Simulation summary

Task: estimate the r2SCAN+rVV10 result for the etch step (*O)3Si(NH2) + HF(g) + HF(g) → (*O)2SiF(NH2) + *OH + HF(g) (HF breaking the Si-O back bond, with a second HF as the proton's relay) on α-cristobalite SiO2(101) with 4.9 NH2 per nm² (1.63 nm² cell) (remark: not checked against measurements; the surface is metastable, as it has a lower form).
Answer: E_coads (both molecules before reaction, negative when bound) -1.53 eV, reaction energy from separated reactants to separated products 0.34 eV, energy of reaction for the most favourable site examined, with reactants and products at infinite separation -0.57 eV and energy change on forming the adsorbed products from the separated reactants -0.31 eV